First-principles data

crystal & space group & functional & bulk modulus B [GPa] \\
\hline
SrAg2O4 & I41/a & r2SCAN & 104 \\